1. Ho₂Pt (space group Pnma), (011)-oriented surface: DFT (PBEsol) electron work function 3.0 eV